Lu₂CoGa₈ (P4/mmm) was studied in r2SCAN, where its NN Co–Ga separation equals 2.44 angstrom, its NN Ga–Ga separation equals 2.55 angstrom and its NN Lu–Ga separation equals 2.92 angstrom.

MnCuZnGa (F-43m) was studied in r2SCAN, where its NN Cu–Zn separation equals 2.60 angstrom, its NN Mn–Ga separation equals 2.60 angstrom and its NN Mn–Zn separation equals 2.60 angstrom.

Within r2SCAN, Sr₄PbPt₄O₁₁ (P-1) is found to have a NN Pt–O separation of 1.98 angstrom, a NN Pb–O separation of 2.23 angstrom and a NN Sr–O separation of 2.53 angstrom.

Within r2SCAN, SrLa₄Au₅ (P4/mmm) is found to have a NN La–Au separation of 3.18 angstrom and a NN Sr–Au separation of 3.39 angstrom.

Within r2SCAN, Zr4Co3Ge (Pm) is found to have a NN Co–Ge separation of 2.58 angstrom and a NN Zr–Co separation of 2.63 angstrom.

Ra₂YbAg₅S₆ (C2/m) was studied in r2SCAN, where its NN Ag–S separation equals 2.40 angstrom, its NN Yb–S separation equals 2.80 angstrom and its NN Ra–S separation equals 3.25 angstrom.

Rb2Pu2SnSe6 (C2/m) was studied in r2SCAN+rVV10, where its NN Sn–Se separation equals 2.72 angstrom, its NN Pu–Se separation equals 2.91 angstrom and its NN Rb–Se separation equals 3.43 angstrom.

Cs₂KAg₃As₂ (R-3m) was studied in r2SCAN+rVV10, where its NN Ag–As separation equals 2.54 angstrom, its NN Cs–As separation equals 3.51 angstrom and its NN Cs–K separation equals 4.00 angstrom.

Ra₂AcBiO₆ (R-3) was studied in r2SCAN, where its NN Bi–O separation equals 2.12 angstrom, its NN Ac–O separation equals 2.44 angstrom and its NN Ra–O separation equals 2.85 angstrom.

Within r2SCAN+U, Li₂MgCoCl₆ (R3) is found to have a NN Co–Cl separation of 2.43 angstrom, a NN Li–Cl separation of 2.47 angstrom and a NN Mg–Cl separation of 2.48 angstrom.

YSc₂Cu₄Ge₂Si₂ (Immm) was studied in r2SCAN, where its NN Cu–Si separation equals 2.43 angstrom, its NN Ge–Ge separation equals 2.46 angstrom, its NN Sc–Si separation equals 2.83 angstrom and its NN Y–Ge separation equals 2.86 angstrom.

Within r2SCAN, Ag5Au2Ga2 (C2/m) is found to have a NN Ag–Ga separation of 2.62 angstrom, a NN Au–Ga separation of 2.66 angstrom and a NN Ag–Ag separation of 2.79 angstrom.

Within r2SCAN+rVV10, Rb₄PaU₃Te₈ (R-3m) is found to have a NN Pa–Te separation of 3.15 angstrom, a NN U–Te separation of 3.17 angstrom and a NN Rb–Te separation of 3.61 angstrom.

Within r2SCAN+rVV10, Tl3Tm3NpS8 (R-3m) is found to have a NN Np–S separation of 2.70 angstrom, a NN Tm–S separation of 2.70 angstrom and a NN Tl–S separation of 3.21 angstrom.

Within r2SCAN, terbium oxysulfide (Tb₂O₂S) (P-3m1) is found to have a NN Tb–O separation of 2.28 angstrom and a NN Tb–S separation of 2.89 angstrom.

Sc2Rh3Au3 (Pmmm) was studied in r2SCAN, where its NN Sc–Rh separation equals 2.73 angstrom, its NN Rh–Au separation equals 2.78 angstrom and its NN Au–Au separation equals 2.83 angstrom.

WFePt₂ (Pmmm) was studied in r2SCAN, where its NN Pt–Pt separation equals 2.69 angstrom and its NN W–Fe separation equals 2.70 angstrom.

C7H7IO2 (P21) was studied in r2SCAN+rVV10, where its NN C–H separation equals 1.08 angstrom, its NN C–O separation equals 1.21 angstrom, its NN C–C separation equals 1.34 angstrom and its NN C–I separation equals 2.09 angstrom.

Within r2SCAN, Th₂TaNbN₆ (P2₁/c) is found to have a NN Ta–N separation of 2.07 angstrom, a NN Nb–N separation of 2.08 angstrom and a NN Th–N separation of 2.38 angstrom.

Within r2SCAN, La2Pd3AuGa4 (P-4m2) is found to have a NN Pd–Ga separation of 2.48 angstrom, a NN Au–Ga separation of 2.58 angstrom and a NN La–Ga separation of 3.35 angstrom.

Within r2SCAN, V₃Mo₂Fe (P4/mmm) is found to have a NN V–Fe separation of 2.59 angstrom and a NN V–Mo separation of 2.62 angstrom.

In12Ga3Sn (Pmmm) was studied in r2SCAN, where its NN In–Ga separation equals 3.09 angstrom, its NN In–In separation equals 3.12 angstrom and its NN In–Sn separation equals 3.28 angstrom.

Within r2SCAN, HfTi₄Rh₅ (P4/mmm) is found to have a NN Ti–Rh separation of 2.62 angstrom and a NN Hf–Rh separation of 2.90 angstrom.

Within r2SCAN, Ba₂Pd₄In₃Sn (P-4m2) is found to have a NN Pd–In separation of 2.72 angstrom, a NN Pd–Sn separation of 2.75 angstrom and a NN Ba–Pd separation of 3.50 angstrom.

Ca3Cr3(AsO4)4 (P21/c) was studied in r2SCAN+U, where its NN As–O separation equals 1.65 angstrom, its NN Cr–O separation equals 1.99 angstrom and its NN Ca–O separation equals 2.29 angstrom.

Within r2SCAN, NbNi₂Pt₈ (C2/m) is found to have a NN Ni–Pt separation of 2.64 angstrom, a NN Pt–Pt separation of 2.70 angstrom and a NN Nb–Pt separation of 2.73 angstrom.

Within r2SCAN+rVV10, La₈Ge₃Sb₃ (C2) is found to have a NN La–Ge separation of 3.05 angstrom and a NN La–Sb separation of 3.20 angstrom.

Within r2SCAN, NiCu₅Zn₆ (Cmmm) is found to have a NN Ni–Zn separation of 2.48 angstrom and a NN Cu–Zn separation of 2.50 angstrom.

K₃Y₃HfSe₈ (R-3m) was studied in r2SCAN+rVV10, where its NN Hf–Se separation equals 2.71 angstrom, its NN Y–Se separation equals 2.85 angstrom and its NN K–Se separation equals 3.25 angstrom.

Within r2SCAN, Cu₂Au₄AlSn (R-3m) is found to have a NN Au–Al separation of 2.61 angstrom, a NN Cu–Au separation of 2.67 angstrom and a NN Au–Sn separation of 2.84 angstrom.

Within r2SCAN+U, Bi₂MnF₁₁ (C2/c) is found to have a NN Mn–F separation of 1.74 angstrom and a NN Bi–F separation of 2.20 angstrom.

La2PdPt4Si3 (P-4m2) was studied in r2SCAN, where its NN Pt–Si separation equals 2.35 angstrom, its NN Pd–Pt separation equals 2.62 angstrom and its NN La–Pt separation equals 3.17 angstrom.